{"formula": "NbMoN2", "sg": "P-3m1", "case": "at 15 GPa", "xc": "r2SCAN", "electronic density of states near the Fermi level (within about 0.2 eV) [states/eV per atom]": 0.374, "average Fermi velocity [10⁵ m/s]": 6.392}